{"compound": "AgC2Sb", "space_group": "Immm", "method": "r2SCAN+rVV10", "volume per atom [Å³/atom]": 17}